ZrO2(-111) (monoclinic, fluorinated, 18.0 F/nm²), recoil ejection of F from the surface, 8.146 eV F recoil perpendicular to and away from the surface, site 0.86 Å below the outermost atom, 2 F–Zr surface bonds, cell area 1.33 nm², 0 K, one run; r2SCAN molecular dynamics; elevation of F relative to its starting height at an elapsed time of 6.07 fs: 0.54 Å; elevation of F relative to its starting height at an elapsed time of 12.95 fs: 1.07 Å; elevation of F relative to its starting height at an elapsed time of 19.68 fs: 1.51 Å; elevation of F relative to its starting height at an elapsed time of 29.31 fs: 2.04 Å; elevation of F relative to its starting height at an elapsed time of 40.81 fs: 2.56 Å; elevation of F relative to its starting height at an elapsed time of 53.88 fs: 3.08 Å
fluorinated (001) surface of monoclinic HfO2 with 7.6 bridging F per nm², recoil ejection of F from the surface, initial kinetic energy 13.85 eV on the highest F atom (F-Hf bonds to the surface: 2), velocity 50° from the outward normal at a random open azimuth, 1.06 nm² cell, 0 K, one trajectory; r2SCAN molecular dynamics; elevation of F relative to its starting height at an elapsed time of 6.95 fs: 0.51 Å; elevation of F relative to its starting height at an elapsed time of 14.51 fs: 1.01 Å; elevation of F relative to its starting height at an elapsed time of 22.83 fs: 1.50 Å; elevation of F relative to its starting height at an elapsed time of 32.76 fs: 2.04 Å; elevation of F relative to its starting height at an elapsed time of 43.23 fs: 2.55 Å; elevation of F relative to its starting height at an elapsed time of 54.14 fs: 3.03 Å